DFT results

Cu2GeTe3 (copper germanium telluride) (space group Imm2) (uniaxial strain ε = -0.75% along [001]) was studied in PET-OMat-S (machine-learned potential), where its lowest zone-center optical phonon frequency (negative if imaginary) equals 44.33 cm⁻¹. Within r2SCAN meta-GGA, ordered Ba0.5Ca0.5Au (space group P4/mmm) is found to have a phonon-induced electrical resistivity parallel to the basal plane at 300 K of 22.68 μΩ·cm, a phonon-limited resistivity along the c axis at 300 K of 23.96 μΩ·cm, a λe-ph of 0.449 and an electronic mean free path at T = 300 K of 6.601 nm. Within TASK, ordered Sc0.75Al0.25N (space group Pm-3m) (pressurized to 4 GPa) (remark: doubtful: the differences between the cells may be largely numerical noise or rounding) is found to have a calculated minimum vertical band gap of 1.209 eV. CaHg2Cd2S5 (space group Imm2) was studied in DFT (PBEsol), where its B0 equals 56 GPa. cubic zinc peroxide ((001) in-plane biaxial strain of +2%) was studied in r2SCAN meta-GGA, where its lowest zone-center optical phonon frequency (negative if imaginary) equals 125.1 cm⁻¹. Within PET-OMat-S (machine-learned potential), YHfZr2 (space group P4/mmm) is found to have a heat of formation of 0.1 eV atom⁻¹. Within r2SCAN meta-GGA, ordered AlP0.2Sb0.8 (space group I-4) ((001) in-plane biaxial strain of -1.2%) is found to have an energy difference ΔE with respect to the unstrained lattice of 2.451 meV/atom and an average of the two in-plane principal stresses (tension taken as positive) of -1.211 GPa. InGa2BP4 (space group Cm) was studied in vdW-DF2 (remark: doubtful: it includes the strain energy of another functional's geometry), where its heat of formation equals -0.1 eV atom⁻¹.